Calculated properties

Q: What does DFT-PBE give for V₁₀Ge₃Si₃ (space group Fmm2)?
A: The mean atomic volume is 13.5 Å^3/atom.

Q: What does LAK give for SiGe (space group P3̄m1) ((0001) plane strained biaxially by +4.5%)?
A: The mean atomic volume is 24.0 Å^3/atom.

Q: What does DFT-HSE06 give for ScGaSi₂O₇ (space group C2)?
A: The calculated bandgap is 5.85 eV.

Task: estimate the PET-OMat-S (machine-learned potential) result for CaSnS₂ (space group Cmmm).
Answer: Θ_D (elastic) 323.8 K